C substituting for O near the a-SiO2/a-InGaZnO4 interface, 2.5 Å into the amorphous InGaZnO4 from interface 2 by HSE06 (remark: one site in one model; one charge is only metastable; the glass itself may hold the carrier; includes a wider rearrangement of the stack; its depth differs with its charge; this method missed its lab check) => trap energy E_T − E_V for the 0/-1 transition, with respect to the a-InGaZnO4 valence band 2.87 eV